{"formula": "orthorhombic ZrTi2NbN4", "sg": "Cmmm", "xc": "DFT-PBE", "formation energy [eV/atom]": -1.57}
{"formula": "hexagonal Cu4SeTe3", "sg": "P-6m2", "xc": "PET-OMat-S (machine-learned potential)", "formation energy [eV/atom]": 0.01}
{"formula": "monoclinic Mg2LaNbO6", "sg": "C2/m", "xc": "SCAN", "remark": "doubtful: it includes the strain energy of another functional's geometry", "formation energy [eV/atom]": -3.04}
{"formula": "hexagonal In2SeS", "sg": "P-6m2", "xc": "PBE+D3(BJ)", "formation energy [eV/atom]": -0.53}
{"formula": "cubic BaSrHfSnO6", "sg": "F-43m", "xc": "MACE-MPA-0 (machine-learned potential)", "formation energy [eV/atom]": -2.95}
{"formula": "hexagonal Hf2Ru2AsP", "sg": "P-6", "xc": "MACE-MPA-0 (machine-learned potential)", "formation energy [eV/atom]": -0.94}
{"formula": "monoclinic SnHg3Se2Te2", "sg": "Pm", "xc": "SevenNet-0 (machine-learned potential)", "remark": "doubtful: it includes the strain energy of another functional's geometry", "formation energy [eV/atom]": -0.16}
{"formula": "hexagonal Co2Ni2SiGe", "sg": "P-6m2", "xc": "PET-OMat-S (machine-learned potential)", "formation energy [eV/atom]": -0.30}
{"formula": "cubic Al3BN4", "sg": "P-43m", "xc": "PBEsol+D3", "formation energy [eV/atom]": -1.47}
{"formula": "K2TaNbSe6", "sg": "Pmm2", "xc": "MACE-MPA-0 (machine-learned potential)", "formation energy [eV/atom]": -0.83}
{"formula": "orthorhombic SnGeSi4", "sg": "Imm2", "xc": "DFT-PBE", "remark": "doubtful: it includes the strain energy of another functional's geometry", "formation energy [eV/atom]": 0.11}
{"formula": "monoclinic Li7Mn4RhO12", "sg": "C2", "xc": "DFT-r2SCAN", "formation energy [eV/atom]": -2.13}
{"formula": "cubic PbTiO3", "sg": "Pm-3m", "xc": "DFT-PBE", "remark": "doubtful: it includes the strain energy of another functional's geometry", "formation energy [eV/atom]": -2.28, "experiment": "PbTiO3 (tetragonal, P4mm): formation enthalpy -1145.2 kJ/mol, or -2.3738 eV/atom (298 K)"}
{"formula": "trigonal InB2N2P", "sg": "P3m1", "xc": "PET-OMAD-S (machine-learned potential)", "formation energy [eV/atom]": -0.01}
{"formula": "Ag2Bi2SO3", "sg": "Imm2", "xc": "revTPSS", "remark": "doubtful: it includes the strain energy of another functional's geometry", "formation energy [eV/atom]": -0.52}
{"formula": "hexagonal Ni3Au3Sn2", "sg": "P-6m2", "xc": "optB86b-vdW", "remark": "doubtful: it includes the strain energy of another functional's geometry", "formation energy [eV/atom]": -0.02}
{"formula": "orthorhombic Nb3CN2", "sg": "Amm2", "xc": "DFT-r2SCAN", "formation energy [eV/atom]": -1.04}
{"formula": "trigonal Ga2NP", "sg": "P3m1", "xc": "DFT-PBEsol", "formation energy [eV/atom]": -0.24}
{"formula": "trigonal CoCu2", "sg": "P-3m1", "xc": "DFT-PBE", "formation energy [eV/atom]": 0.10}
{"formula": "hexagonal TaPbS2", "sg": "P63/mmc", "xc": "DFT-r2SCAN", "formation energy [eV/atom]": -1.03}
{"formula": "tetragonal Ru3Ni2", "sg": "P4/mmm", "xc": "vdW-DF-cx", "formation energy [eV/atom]": 0.17}
{"formula": "tetragonal Mg2Ni2Sn", "sg": "P4/mbm", "xc": "SevenNet-0 (machine-learned potential)", "formation energy [eV/atom]": -0.20}
{"formula": "tetragonal Tm4Zr5Fe2As4", "sg": "P4/mbm", "xc": "DFT-PBE", "formation energy [eV/atom]": -0.69}
{"formula": "Mn2SeTe", "sg": "P-6m2", "xc": "DFT-PBE", "remark": "doubtful", "formation energy [eV/atom]": -0.29}
{"formula": "cubic ZrCl", "sg": "F-43m", "xc": "DFT-r2SCAN", "remark": "doubtful: it includes the strain energy of another functional's geometry", "formation energy [eV/atom]": -0.31, "experiment": "ZrCl (R-3m): formation enthalpy -63 kcal/mol (single crystal, 298.15 K)"}
{"formula": "FeGaAlO4", "sg": "Imma", "xc": "PBE+U", "formation energy [eV/atom]": -2.43}
{"formula": "orthorhombic Zr3TiO8", "sg": "Pmm2", "xc": "DFT (LDA)", "formation energy [eV/atom]": -3.72}
{"formula": "tetragonal SnO2", "sg": "P42/nmc", "xc": "DFT-PBEsol", "formation energy [eV/atom]": -1.63, "experiment": "SnO2 (P42/mnm): formation enthalpy -579 kJ/mol, or -2 eV/atom (298 K)"}
{"formula": "hexagonal Ba2CuTe3", "sg": "P-6", "xc": "DFT-PBE", "formation energy [eV/atom]": -0.82}
{"formula": "rhombohedral Bi2FeAlO6", "sg": "R3", "xc": "SCAN", "remark": "doubtful: it includes the strain energy of another functional's geometry", "formation energy [eV/atom]": -1.84}
{"formula": "tetragonal CeAsS", "sg": "P4/nmm", "xc": "DFT-PBE", "formation energy [eV/atom]": -1.56}
{"formula": "rhombohedral LaScAl2O6", "sg": "R3", "xc": "MACE-MPA-0+D3(BJ) (machine-learned potential)", "formation energy [eV/atom]": -3.49}